Calculated properties

Formula, System, Functional, Remark, Stable charge state q at E_F = E_V (InP) [e], Equilibrium charge state with E_F at the conduction band edge of InP [e]
In vacancy close to the interface between Al2O3 and the In-terminated InP(001) surface, "1.2 Å into the InP from interface 1, the upper cation-terminated (001) face of InP against Al2O3, at a site bonded to 2 O + 2 P", r²SCAN, one site in one model; shallow levels aren't counted; the defect moves or rebonds away from this site; includes a wider rearrangement of the stack; a charge may be bound only by the small cell, 3, -1